MACE-MPA-0 (machine-learned potential) gives ZrW<sub>2</sub>NbC<sub>4</sub> [C2/m, #12] (remark: without LO-TO splitting) a highest phonon wavenumber at q = 0 (without LO–TO splitting) of 632 cm^-1.
r2SCAN gives HfIr<sub>5</sub>Al<sub>4</sub> [P4/mmm, #123] (+0.75% uniaxial strain along [001]) a V/N of 14.2 Å³ per atom.
PBEsol predicts that Ru4CoPtAl6 [P4/mmm] has a mean density of states in a window of roughly ±0.4 eV centred on E<sub>F</sub> of 0.607 states/eV per atom.
rev-vdW-DF2 gives Hf2N2BrI [Pmm2] a V/N of 22.4 Å³ per atom.
AM05 gives Mn<sub>2</sub>Hf<sub>2</sub>CSi<sub>2</sub> [I4/mmm, #139] (no spin) (remark: doubtful: it includes the strain energy of another functional's geometry) a ΔE vs. FM start of 30.21 meV per Mn atom.
PET-MAD-S 1.6 (machine-learned potential) predicts that MoRh [Cmmm, #65] has a V/N of 14.7 Å³ per atom.
PBEsol predicts that Ti3Rh2Cu2Al [Pmm2] (+1.6% biaxial strain in the (001) plane) has a power reflection coefficient at 589 nm of 53.62 %, a refractive index at 589 nm of 3.121, an optical constant k at λ = 589 nm of 3.152, a refractive index at 193 nm of 1.272 and an optical constant k at λ = 193 nm of 2.100.
PBEsol predicts that Ti<sub>3</sub>Co<sub>2</sub>Ni [C2/c, #15] (-0.75% uniaxial strain along [001]) has a V/N of 12.9 Å³ per atom.
LDA (VWN) gives BaPbTaNbO6 [F-43m] a calculated band-gap energy of 0.00 eV.
LDA gives ZrV3S5Te3 [P3m1] a magnetic moment per atom of 0.16 μB/atom.
LDA predicts that U<sub>3</sub>Ru<sub>2</sub>NiAl<sub>3</sub> [P-62m, #189] (remark: doubtful: it includes the strain energy of another functional's geometry) has a formation energy from the elements of -0.22 eV/atom.
PBEsol gives VAg8 [I4/mmm] (remark: doubtful: two programs disagree under PBEsol) a power reflection coefficient at 589 nm of 74.99 %, an optical constant k at λ = 589 nm of 4.270, a refractive index at 193 nm of 0.976 and an optical constant k at λ = 193 nm of 1.549.
PBEsol gives NbCo<sub>3</sub> [Fm-3m, #225] (on the lattice of NbCu3) a mean density of states in a window of roughly ±0.2 eV centred on E<sub>F</sub> of 2.526 states/eV per atom, an average band velocity magnitude at E<sub>F</sub> of 1.384 10⁵ m/s, a DOS spin polarization near E<sub>F</sub> of -61.86 %, a c<sub>11</sub> of 48.47 GPa, a c<sub>12</sub> of 181.9 GPa and a c<sub>44</sub> of 52.78 GPa.
r2SCAN predicts that SrY<sub>2</sub>H<sub>8</sub> [P4/mmm, #123] has a V/N of 14.7 Å³ per atom.
PBEsol predicts that Pd<sub>2</sub>Sn<sub>3</sub> [P-3m1, #164] has a V/N of 21.0 Å³ per atom.
optB88-vdW predicts that Ti<sub>4</sub>Ru<sub>2</sub>CoCu [Amm2, #38] (remark: doubtful: it includes the strain energy of another functional's geometry) has a formation energy from the elements of -0.51 eV/atom.